Simulation summary

[DFT-r2SCAN] monoclinic NbRb₂SbO₆ (space group P2₁/m): formation energy per atom = -2.2 eV atom⁻¹
[DFT-r2SCAN] tetragonal ZnSrSb₂ (space group P4/nmm): net spin moment = 0.0 Bohr magnetons per atom
[DFT-HSE06] β-K2Te2 (space group P63/mmc): calculated band gap = 1.4 eV
[DFT-r2SCAN] monoclinic WTa₃H₄ (space group P2/m): maximum phonon frequency ω_max at the Gamma point (no NAC) = 1520 cm^-1, lowest optical phonon frequency = 93 cm^-1, frequency of H vibrating in phase with its periodic images = 1349 cm^-1
[the Bethe-Salpeter equation (on r2SCAN's bands, from G0W0's gap)] monoclinic calcium silicon nitride (space group Cc), gap: G0W0: calculated first bright exciton energy (based on the G0W0 gap) = 5.54 eV
[DFT-HSE06] trigonal ThCaF₆ (space group P321): net spin moment = 0.0 Bohr magnetons per atom
[r2SCAN+rVV10] tetragonal SnTlF₃ (space group P4/nmm) (remark: without LO-TO splitting): highest optical phonon frequency at Γ = 412 cm^-1
[DFT-HSE06] TlAgHfTe3 (space group P21/m): calculated direct gap E_g^dir = 1.02 eV
[DFT-HSE06] monoclinic sodium metaborate (space group P2₁/c): calculated band gap = 6.0 eV
[DFT-PBEsol] Ti2Se2S (space group Immm): density = 5.19 g/cm3, DOS at the Fermi level = 0.60 per eV per atom
[PBEsol with the coupling to phonons] LiCu2P2 (space group I4/mmm): electronic heat capacity coefficient γ_el = 2.70 mJ/(mol K²)
[PBE, from the Fermi surface] D022 VAl3 (space group I4/mmm): mean free-carrier plasma frequency ω_pl = 1.23 eV
[DFT-PBEsol] Hf3B2N2 (space group R-3m): PBEsol temperature derivative of pressure at constant volume and 300 K = 4.70 MPa/K, magnitude of the PBEsol mean coefficient of linear thermal expansion α_L at room temperature = 5.9 ×10⁻⁶ K⁻¹
[DFT-r2SCAN] barite-type barium fluoroberyllate: calculated band gap = 8.7 eV
[r2SCAN+rVV10] trigonal SnGeTeI₂ (space group P3m1) (remark: without LO-TO splitting): highest optical phonon frequency at Γ = 162 cm^-1
[DFT-PBEsol] KTa4O9F3 (space group P213): density = 5.46 g/cm3
[DFT-r2SCAN] tetragonal Pd₅SiBi (space group P4/mmm): formation energy per atom = -0.5 eV atom⁻¹
[DFT-r2SCAN] hexagonal ZrIr₂Si (space group P6₃/mmc), element: Zr: avg. screening shift (Zr 3d5/2) = 0.28 eV
[DFT-r2SCAN] Tl2SnCl6 (space group Fm-3m): electronic contribution to the dielectric constant from r2SCAN = 3.75
[r2SCAN+rVV10] trigonal TlCsO (space group P3m1): mean atomic volume = 26 Å³/atom
[DFT-r2SCAN] orthorhombic GaCsOBr₂ (space group Pbcm): density = 4.25 g/cm3, formation energy ΔE_cp relative to the most competing phases = 79 meV/atom, energy of cohesion = 3.53 eV atom⁻¹
[r2SCAN+rVV10] orthorhombic NbKB₂O₆ (space group Pna2₁): density = 3.23 g/cm3, formation energy ΔE_cp relative to the most competing phases = 17 meV/atom, energy of cohesion = 6.44 eV atom⁻¹
[DFT-r2SCAN] RbLi3O2 (space group C2/m): net spin moment = 0.0 Bohr magnetons per atom
[r2SCAN, static, by perturbation theory] hexagonal Ba₃Ge₄Ta₆O₂₆ (space group P-62m): static Kurtz–Perry effective NLO coefficient d_KP = 0.02 pm/V, maximum static SHG coefficient for parallel polarizations = 0.03 pm/V
[r2SCAN, for the best-conducting or the mean polarisation] orthorhombic ReLuSi (space group Pnma): energy of the first plasmon for the polarisation of highest conductivity or averaged over polarisations = 19.33 eV
[PBEsol, at 300 K with vibrations] orthorhombic ThNd₂N₃ (space group Immm): mean atomic volume at room temperature from the PBEsol functional with lattice vibrations = 16.89 Å³/atom
[DFT-r2SCAN] tetragonal ZnCdTe₂ (space group P-4m2): formation energy per atom = -0.6 eV atom⁻¹
[DFT-r2SCAN] hexagonal CuYSi (space group P6₃/mmc): electron-phonon resistivity at 300 K = 46 μΩ-cm
[r2SCAN+rVV10] Be8P2Se5 (space group P42/nmc): mean atomic volume = 16 Å³/atom
[r2SCAN+rVV10] rhombohedral MgY₂CBr₄ (space group R-3m): density = 4.50 g/cm3, formation energy ΔE_cp relative to the most competing phases = 1 meV/atom, energy of cohesion = 4.63 eV atom⁻¹
[DFT-r2SCAN] γ-tellurium dioxide (space group P2₁2₁2₁): density = 5.57 g/cm3, formation energy ΔE_cp relative to the most competing phases = -64 meV/atom, energy of cohesion = 3.71 eV atom⁻¹; vs experiment: TeO2 (P41212): cohesive energy 3.57 eV per atom (heats of formation); TeO2 (phase not stated): density 5.91 g/cm³ (one of two forms listed, form not named)
[r2SCAN with the coupling to phonons] RbIr2As2 (space group I4/mmm): electronic specific heat coefficient γ calculated with r2SCAN = 3.88 mJ/(mol K²)